Computed values

[PBEsol+D4] Na6OTe2 (P-3m1) (remark: doubtful): directionally averaged hole effective mass (harmonic mean) = 1.016 m_e
[r²SCAN] Be3ZnCd2S4Se2 (No. 1): directionally averaged hole effective mass (harmonic mean) = 0.448 m_e, Γ-point frequency of the computational cell's topmost phonon branch = 555.5 cm^-1, E_mix (ref. Be2CdS2Se and Zn2CdS2Se, both Cmc21) = 6.230 meV atom⁻¹
[r2SCAN+D4] ordered Ga2Se2.5S0.5 (No. 8) (remark: doubtful): directionally averaged hole effective mass (harmonic mean) = 0.861 m_e
[r2SCAN+rVV10] Cu2InAlO4 (C2/m) (remark: doubtful): directionally averaged hole effective mass (harmonic mean) = 3.248 m_e
[AK13] PbMg3Se2Te2 (No. 38): directionally averaged hole effective mass (harmonic mean) = 1.085 m_e
[PBEsol] Zn6SSe5 (P3m1): directionally averaged hole effective mass (harmonic mean) = 0.288 m_e, Voigt–Reuss–Hill shear modulus = 28.93 GPa, VRH Young's modulus = 75.80 GPa, single-crystal elastic constant C11 = 107.3 GPa, single-crystal elastic constant C12 = 50.60 GPa
[PBEsol] Ba2ZnH6 (No. 164): directionally averaged hole effective mass (harmonic mean) = 0.502 m_e, Voigt–Reuss–Hill shear modulus = 34.70 GPa, VRH Young's modulus = 83.03 GPa, single-crystal elastic constant C11 = 105.1 GPa, single-crystal elastic constant C12 = 21.71 GPa
[SOGGA11] Li2NaAuO (No. 123): directionally averaged hole effective mass (harmonic mean) = 0.130 m_e, Voigt–Reuss–Hill shear modulus = 27.92 GPa, VRH Young's modulus = 70.70 GPa, single-crystal elastic constant C11 = 94.28 GPa, single-crystal elastic constant C12 = 64.33 GPa
[PBEsol] RbVOBr3Cl (No. 1) (remark: doubtful): directionally averaged hole effective mass (harmonic mean) = 2.081 m_e
[PBEsol] ordered Ga0.5Al0.5S (No. 62): directionally averaged hole effective mass (harmonic mean) = 0.497 m_e, Voigt–Reuss–Hill shear modulus = 23.75 GPa, VRH Young's modulus = 58.87 GPa, VRH Poisson's ratio = 0.239, longitudinal acoustic velocity (polycrystalline average) = 4.621 km s⁻¹
[r²SCAN] Al2GaSbAs2 (No. 1): directionally averaged hole effective mass (harmonic mean) = 0.231 m_e, Γ-point frequency of the computational cell's topmost phonon branch = 354.0 cm^-1, E_mix (ref. Al2GaSb3 and Al2GaAs3, both R3) = 20.30 meV atom⁻¹
[r²SCAN] CsCdP (No. 194): directionally averaged hole effective mass (harmonic mean) = 0.138 m_e
[WC] ordered AlP0.4As0.6 (No. 8): directionally averaged hole effective mass (harmonic mean) = 0.305 m_e
[r²SCAN] Cd2SiGePAs3 (No. 1): directionally averaged hole effective mass (harmonic mean) = 0.149 m_e
[PBEsol] Mg2Zn3STe4 (No. 160): directionally averaged hole effective mass (harmonic mean) = 0.274 m_e
[r2SCAN+D4] HgMgZnS3 (Cm): directionally averaged hole effective mass (harmonic mean) = 0.471 m_e, E_mix (ref. HgZn2S3 and HgMg2S3, both R3m) = 6.308 meV atom⁻¹